Within SevenNet-0 (machine-learned potential), F$_5$H$_3$Ti$_4$ (P-43m) (remark: doubtful: the cell and its end members may not have kept one structure) is found to have an energy relative to the composition-weighted average of TiH$_2$ and TiF$_2$ in their Fm-3m forms of 178.3 meV per atom.